When Cu3Au-type Cu₃Pd (+1.6% biaxial strain in the (001) plane, other dimensions held) is calculated with WC (remark: doubtful), the mean Fermi speed is 6.825 10⁵ m/s.
When monoclinic ordered NbAs₁.₅P₀.₅ in Cm, no. 8 is calculated with PBEsol, the isotropic shear modulus μ (Hill approximation) is 100.3 GPa, the E_VRH is 245.0 GPa, the highest zone-center phonon frequency of the computed cell is 364.8 cm-1, the mixing energy relative to NbAs₂ and NbP₂ in the C2/m structure is 7.173 meV/atom, the ν_VRH is 0.222 and the polycrystalline longitudinal sound velocity is 6.269 km/s.